Calculated properties

Cu2MnSbS4 [Fmm2, orthorhombic], spins up-up-down; hybrid DFT (HSE06); calculated band gap 0.00 eV
Bi3O4I [P4/mmm, tetragonal]; LAK; calculated band gap 1.72 eV
TaRhCu2Ni2 [Imm2, orthorhombic]; DFT (LDA); calculated band gap 0.00 eV
PbZnS2O8 [P-3, trigonal]; DFT (LDA); calculated band gap 4.56 eV
CuNbO3 [C2/m], +1.5% uniaxial strain along [100]; DD-r2SCANH; calculated band gap 2.55 eV; vs experiment: unstrained CuNbO3 (C2/m): band gap = 2.0 eV (approximate value)
Cs2CeBr6 [P-3m1, trigonal], on the lattice of Cs2CeCl6; hybrid DFT (HSE06); calculated band gap 2.70 eV
CuAgSbO3 [Pc, monoclinic], at 5 GPa; hybrid DFT (HSE06); calculated band gap 2.51 eV
SnSeTe [P1, triclinic], on the lattice of GeSeTe; HSE06+D3(BJ); calculated band gap 0.70 eV